Calculated properties

mBEEF predicts that Sb substituting for Sn (site 4 of 5) in ordered SnS0.8Se1.2 in P3m1, No. 156 (1 in 15) (remark: doubtful) has a total magnetization of the cell of 0.125 μB and a maximum site-projected spin moment of 0.019 μB.
WC predicts that Pd substituting for Te in beta-tellurium trioxide (1 in 8) has a total magnetization of the cell of 2 μB and a maximum site-projected spin moment of 0.377 μB.
PBEsol gives Cr substituting for Pt in lithium hexahydridoplatinate(IV) in Fm-3m, No. 225 (1 in 8) (remark: doubtful: the moment doesn't fit the electron count, so bands are partly filled on this k-mesh) a total magnetization of the cell of 2.983 μB and a maximum site-projected spin moment of 1.826 μB.
HSE06 gives Bi substituting for Cd (next to 1 Se and 3 Te) in Cd2SeTe in P3m1 (1 in 16) (remark: doubtful) a total magnetization of the cell of 0.500 μB and a maximum site-projected spin moment of 0.175 μB.
r2SCAN predicts that Ti substituting for Zn in stannite Cu2ZnSiTe4 in I-42m, No. 121 (1 in 5) has a total magnetization of the cell of 2 μB and a maximum site-projected spin moment of 1.607 μB.
HISS predicts that O substituting for N in U2N2Te in I4/mmm, No. 139 (1 in 10) has a total magnetization of the cell of 21 μB and a maximum site-projected spin moment of 1.676 μB.
r2SCAN predicts that a neutral I vacancy defect (site 1 of 2) in NaIn2BiI6 in R3, No. 146 (30-atom cell) has a total magnetization of the cell of 1 μB and a maximum site-projected spin moment of 0.487 μB.
r2SCAN gives Ge substituting for N in 3R β-CuCNS (1 in 13) a total magnetization of the cell of 1 μB and a maximum site-projected spin moment of 0.115 μB.
HSE06 predicts that Cu substituting for Mg in ordered Mg0.5Zn0.5S in P3m1, No. 156 (1 in 9) has a total magnetization of the cell of 1 μB.
PBEsol+SOC gives Ta substituting for Zr (next to 4 S and 2 Se) in ZrSSe in Pm, No. 6 (1 in 8) (remark: doubtful: the moment doesn't fit the electron count, so bands are partly filled on this k-mesh) a total magnetization of the cell of 0.626 μB, a maximum site-projected spin moment of 0.211 μB and a magnitude of the largest atomic orbital magnetic moment of 0.030 μB.
r2SCAN predicts that a neutral Br vacancy defect in RbGeFBr2 in P21/m, No. 11 (40-atom cell) has a total magnetization of the cell of 1 μB.
LDA predicts that the neutral H interstitial in Mg3MnN3 in P-3, No. 147 (42-atom cell) has a total magnetization of the cell of 1 μB and a maximum site-projected spin moment of 2.208 μB.